Calculated properties

Cu2ZnSiSe2S2 (Pc)
functional: HSE06
enthalpy of formation: -0.63 eV/atom

Bi24Sb2O41 (P222)
functional: r²SCAN
enthalpy of formation: -1.29 eV/atom

La4Ti3O12 (R-3)
functional: HSEsol
enthalpy of formation: -3.59 eV/atom

MnNb3S6 (P6322)
functional: r²SCAN
enthalpy of formation: -1.32 eV/atom

Li2Pd2Ge (R-3m)
functional: r²SCAN
enthalpy of formation: -0.54 eV/atom

half-Heusler TiPtSn
functional: r²SCAN+rVV10
enthalpy of formation: -0.93 eV/atom

Hf2TcAl (Fm-3m)
functional: r²SCAN
enthalpy of formation: -0.45 eV/atom

potassium dimolybdate (P-1)
functional: r²SCAN
enthalpy of formation: -2.25 eV/atom